Formula, Case, Theory, Remark, Result
glassy HfSiO₄, "reaction Hf-O + H2S → Hf-SH + H-O of one molecule with one Hf-O bond, in the product state for one representative 2.06 Å Hf–O bond, attacked Hf initially coordinated by 6 O, leaving O by 3 Hf at 111° and 115° to that bond", r2SCAN+rVV10, a learned potential made the glass; other bonds change too; the attacked bond doesn't fully break, QTAIM charge of the attacked Hf center 2.63 e; Bader effective charge of the departing O atom -1.33 e; AIM charge on the sulfur atom from the reactant molecule -0.59 e; transferred-H Bader charge 0.66 e
glassy HfAl₂O₅, "reaction Hf-O + H2 → Hf-H + H-O of one molecule with one Hf-O bond, at one 2.09 Å bond picked for a low transition state, with the attacked Hf bonded to 6 O, and the leaving O to 2 Al and 1 Hf at angles of 99° and 111° to the bond, before the molecule comes", r2SCAN+rVV10, a learned potential made the glass, QTAIM charge of the attacked Hf center 2.68 e; Bader effective charge of the departing O atom -1.54 e